Calculated properties

## Ge1 Mg6 O8 (space group Fm-3m, #225), -4.5% (001) biaxial strain
rigid-ion Morse (force field) results
mean atomic volume: 10 Å^3/atom

## YSc2In3Te6 (space group C2/m)
r2SCAN meta-GGA results
mean atomic volume: 32 Å^3/atom